{"formula": "C₁₄H₈Fe₂N₆O₄S₄", "sg": "P-1", "case": "4 GPa", "xc": "HSE06+D3", "theoretical band gap [eV]": 2.80}
{"formula": "Pd₄Ni", "sg": "R-3m", "case": "ferromagnetic order", "xc": "r2SCAN", "formation energy [eV/atom]": -0.02}
{"formula": "Sn2Ge2Si3", "sg": "R3m", "case": "+1.6% biaxial strain in the (0001) plane, other dimensions held", "xc": "GFN1-xTB (tight binding)", "energy relative to the unstrained cell [meV/atom]": 5.202, "mean in-plane stress, positive in tension [GPa]": 1.957}
{"formula": "NdCuIn₃", "sg": "I4mm", "xc": "MACE-MPA-0 (machine-learned potential)", "lowest optical phonon at the zone centre (negative if imaginary) [cm⁻¹]": 46.98}
{"formula": "SrSn₃Ti₄O₁₂", "sg": "Amm2", "case": "4 GPa", "xc": "r2SCAN", "longest distance from Sn to its first shell of neighbours [Å]": 2.387, "change in volume [%]": -7.540}
{"formula": "PbCd₂ZnSe₄", "sg": "P1", "xc": "TM", "theoretical band gap [eV]": 1.00}
{"formula": "CoPtNi₂Al₄", "sg": "I4mm", "xc": "PBEsol", "remark": "without LO-TO splitting", "highest zone-center phonon frequency [cm-1]": 365}
{"formula": "Rb₄TeSSe₄", "sg": "Cm", "case": "(100) plane strained biaxially by +2.4%, remaining dimensions unchanged", "xc": "HSE06", "mean distance to the nearest neighbour [Å]": 2.820, "shortest distance from Te to its first shell of neighbours [Å]": 2.541, "longest distance from Te to its first shell of neighbours [Å]": 2.541}
{"formula": "CoAg4Al3", "sg": "Pm", "case": "on the lattice of CoAg4Cu3", "xc": "PBEsol", "net magnetic moment [μB/atom]": 0.00}
{"formula": "Mg₂Pb₃GeSn₂S₈", "sg": "C2/m", "xc": "HSE06", "mean distance from the S site to its 6 nearest neighbours [Å]": 2.852}
{"formula": "Pt₂FePd", "sg": "Imm2", "case": "with the lattice vectors of Pt₂FeCo", "xc": "HSEsol", "net magnetic moment [μB/atom]": 1.10}
{"formula": "Au₂InSb₂", "sg": "P6₃/mmc", "case": "with the lattice vectors of Au₂InBi₂", "xc": "MVS", "remark": "doubtful", "density of states within about 0.2 eV of the Fermi level [states/eV per atom]": 0.390}
{"formula": "MnGe2", "sg": "I4/mcm", "xc": "MACE-MPA-0 (machine-learned potential)", "volume [Å³/atom]": 15.3}
{"formula": "ScB₆As₇", "sg": "R3", "xc": "GFN1-xTB (tight binding)", "volume [Å³/atom]": 13.4}
{"formula": "Cs₂LiAlH₆", "sg": "Fm-3m", "case": "with the lattice vectors of Rb₂LiAlH₆", "xc": "TASK", "mean electron effective mass [m_e]": 0.48}
{"formula": "SrCa₃Ir₂Ag₂N₂", "sg": "Pmna", "xc": "PET-MAD-S 1.6 (machine-learned potential)", "bulk modulus [GPa]": 75}
{"formula": "PbMg5S4Se2", "sg": "P3m1", "xc": "PET-OMat-S (machine-learned potential)", "volume [Å³/atom]": 25.9}
{"formula": "Ca₂AgCuS₂F₂", "sg": "P-4m2", "xc": "PBEsol", "remark": "without LO-TO splitting", "highest zone-center phonon frequency [cm-1]": 338}
{"formula": "CrGaBr₂F", "sg": "P4/mmm", "case": "ferromagnetic order", "xc": "PBEsol+SOC", "density of states within about 0.4 eV of the Fermi level [states/eV per atom]": 0.174, "largest spin moment on one atom [μB]": 3.601, "largest orbital moment on one atom, in size [μB]": 0.003}
{"formula": "MoCuAl₂", "sg": "P4/mmm", "case": "+1.2% (100) biaxial strain", "xc": "r2SCAN", "volume [Å³/atom]": 14.0}
{"formula": "BaAg₂GeSi", "sg": "I4mm", "xc": "LDA", "density of states within about 0.2 eV of the Fermi level [states/eV per atom]": 0.363}
{"formula": "ZrScB₄", "sg": "P6/mmm", "xc": "r2SCAN", "formation energy [eV/atom]": -0.99}
{"formula": "CsKTeSe", "sg": "P3m1", "case": "-1.2% strain applied along the [11-20] axis", "xc": "HSE06", "theoretical band gap [eV]": 1.53}
{"formula": "K₃SeO₄F", "sg": "P-43m", "xc": "HSEsol", "theoretical band gap [eV]": 6.12}